DFT results

Cs2I6LiY (Fm-3m), -1% strain applied along the [110] axis; r²SCAN; electron effective mass m*: 0.98 m_0